DFT results

r2SCAN+D3(BJ) predicts that SnPbO2 (P21/m) (superlattice period 2 + 2) has a mean distance from Sn to its 4 nearest neighbours of 2.196 Å and a mean distance from Pb to its 4 nearest neighbours of 2.349 Å.